Computed values

| Crystal | Symmetry | Functional | Theoretical minimum direct energy gap [eV] |
|---|---|---|---|
| BaSrSnZrO6 | Pmmm | PBEsol | 3.718 |